Simulation summary

GaN, oxygen–manganese complex (O_N–Mn_Ga), q = 0, S = 5/2, approximate Cs symmetry
functional: hybrid DFT (HSE06)
integrated spin density summed over all Ga sites: 0.10 electrons
integrated spin density summed over all Mn sites: 4.59 electrons
integrated spin density summed over all N sites: 0.25 electrons
integrated spin density summed over all O sites: 0.07 electrons

low quartz (O2Si), phosphorus–gallium complex (P_Si–Ga_Si), charge state +1, total spin 1/2, approximate point group C1
functional: DD-PBE0 on HSE06 geometries
remark: HSE06, which gave the structure, may spread the hole too far
integrated spin density summed over all Ga sites: -0.01 electrons
integrated spin density summed over all O sites: 1.02 electrons
integrated spin density summed over all P sites: 0.00 electrons
integrated spin density summed over all Si sites: -0.01 electrons

GaP, vacancy–tellurium complex (V_Ga–Te_P), charge state +1, total spin 3/2, approximate point group C3v
functional: PBEsol on HSE06 geometries
remark: the ground state is unsure; not a gapped ground state in this method
integrated spin density summed over all Ga sites: 0.37 electrons
integrated spin density summed over all P sites: 2.46 electrons
integrated spin density summed over all Te sites: 0.17 electrons

monoclinic Ga2O3, lithium substituting for gallium, q = +1, S = 3/2, 4-fold coordinated Ga site with a mean O–Ga distance of 1.84 Å, approximate Cs symmetry
functional: hybrid DFT (HSE06)
remark: the ground state is unsure
integrated spin density summed over all Ga sites: -0.06 electrons
integrated spin density summed over all Li sites: -0.01 electrons
integrated spin density summed over all O sites: 3.07 electrons

GaInO4Zn in P2/m, no. 10, vacancy–zinc complex (V_O–Zn_Ga), Ga/Zn order: rows, net charge: 0, spin: 1/2, site: O, neighbors: 2 Ga + 2 Zn (avg. 1.99 Å), symmetry: ~Cs
functional: PBEsol on HSE06 geometries
remark: this charge is never the stable one
integrated spin density summed over all Ga sites: 0.05 electrons
integrated spin density summed over all In sites: 0.04 electrons
integrated spin density summed over all O sites: 0.45 electrons
integrated spin density summed over all Zn sites: 0.45 electrons

monoclinic ZrO2 in P21/c, Ga on Zr's site next to N on O's site, charge +1, spin 1/2, on the O site with 3 Zr at a mean 2.09 Å, about C1 symmetry
functional: DD-PBE0 on HSE06 geometries
remark: this charge is never the stable one
integrated spin density summed over all Ga sites: 0.00 electrons
integrated spin density summed over all N sites: 0.78 electrons
integrated spin density summed over all O sites: 0.22 electrons
integrated spin density summed over all Zr sites: 0.00 electrons

ordered Hf0.5Zr0.5O2 in Pc, no. 7, yttrium–gallium complex (Y_Zr–Ga_Hf), spin-1/2 center of approximate C1 symmetry in the -1 charge state, polar o-phase, Hf and Zr ordered on alternate (001) planes
functional: r2SCAN on HSE06 geometries
remark: this charge is never the stable one
integrated spin density summed over all Ga sites: -0.01 electrons
integrated spin density summed over all Hf sites: -0.01 electrons
integrated spin density summed over all O sites: 1.03 electrons
integrated spin density summed over all Y sites: 0.00 electrons
integrated spin density summed over all Zr sites: -0.01 electrons